DFT results

LiBiCr4O8 (Imm2, orthorhombic) by PBE → total magnetic moment per atom 0.00 μB/atom
Sn3VS8 (Pmm2, orthorhombic) by PBE+D3(BJ) → total magnetic moment per atom 0.07 μB/atom
MoReTe4 (P-6m2, hexagonal) by PBE → total magnetic moment per atom 0.10 μB/atom
YMn4Al8 (I4/mmm, tetragonal) by PBE → total magnetic moment per atom 0.00 μB/atom
Ti2Si3C3Sn2 (R3m) by rev-vdW-DF2 → total magnetic moment per atom 0.06 μB/atom
Mn6RuPdN2 (P4/mmm, tetragonal), +1.5% biaxial strain in the (001) plane, other dimensions held by PBE (remark: doubtful) → total magnetic moment per atom 1.26 μB/atom
CoCu (P-6m2, hexagonal), -1.6% biaxial strain in the (11-20) plane by r2SCAN → total magnetic moment per atom 0.88 μB/atom
FeCuMn4O8 (F-43m, cubic) by PBE (remark: not the ground state) → total magnetic moment per atom 0.93 μB/atom
CaY2CrO6 (R-3, rhombohedral), -3% biaxial strain in the (0001) plane by BLYP → total magnetic moment per atom 0.20 μB/atom
RhCo (Pm-3m, cubic) by PBEsol → total magnetic moment per atom 1.58 μB/atom
NbVO4 (Cmmm, orthorhombic), +1.5% uniaxial strain along [001] by revTPSS → total magnetic moment per atom 0.33 μB/atom
NiCo5Pd2 (P3m1), +3% biaxial strain in the (0001) plane by r2SCAN → total magnetic moment per atom 1.30 μB/atom
MgMnCo2Ag2 (P21/m, monoclinic), -2.25% uniaxial strain along [001] by PBEsol → total magnetic moment per atom 0.86 μB/atom
Mn6AuZnN2 (P4/mmm) by PBE → total magnetic moment per atom 1.01 μB/atom
FeI2 (iron(II) iodide), atomically thin sheet, -2.4% biaxial strain in its plane by RPBE → total magnetic moment per atom 1.33 μB/atom
CrNbN2 (P-6m2) by r2SCAN (remark: not the ground state) → total magnetic moment per atom 0.40 μB/atom
Rb2K4Co2O5 (P42/mnm, tetragonal) by PBE+U → total magnetic moment per atom 0.00 μB/atom
CrTaTe4, atomically thin sheet by HSEsol → total magnetic moment per atom 0.48 μB/atom
FeCoSn2 (P2/m, monoclinic) by PBE → total magnetic moment per atom 0.38 μB/atom
Mn3Te4 (R-3m) by rev-vdW-DF2 → total magnetic moment per atom 0.54 μB/atom
CaRuO3 (calcium ruthenium trioxide) (I4/mcm, tetragonal) by revPBE → total magnetic moment per atom 0.08 μB/atom
NiPS3 (nickel phosphorus trisulfide) (C2/m, monoclinic), +3% uniaxial strain along [100] by PBE+D3(BJ) (remark: not the ground state) → total magnetic moment per atom 0.38 μB/atom
Y2NiBiO7 (Imma) by r2SCAN → total magnetic moment per atom 0.09 μB/atom
VTaO4 (Cmmm, orthorhombic) by PBE → total magnetic moment per atom 0.33 μB/atom
Y3V8MnGe10 (Cm) by PBE → total magnetic moment per atom 0.09 μB/atom
CdCo2Al2O7 (C2/c, monoclinic) by r2SCAN → total magnetic moment per atom 0.00 μB/atom
LiDyPd4 (F-43m, cubic), -2.25% biaxial strain in the (001) plane, other dimensions held by PBEsol → total magnetic moment per atom 0.79 μB/atom
rutile-type vanadium(II) fluoride, +0.5% biaxial strain in the (001) plane by PBEsol → total magnetic moment per atom 1.00 μB/atom
LuNiTl4 (Cmcm) by PBE → total magnetic moment per atom 0.00 μB/atom
AgFeOS (R3m, rhombohedral) by r2SCAN → total magnetic moment per atom 0.95 μB/atom
BaCoSO (Cmcm, orthorhombic), +2.25% uniaxial strain along [010], other dimensions held by WC → total magnetic moment per atom 0.73 μB/atom
K2NaCr8O17 (Cm) by r2SCAN → total magnetic moment per atom 0.61 μB/atom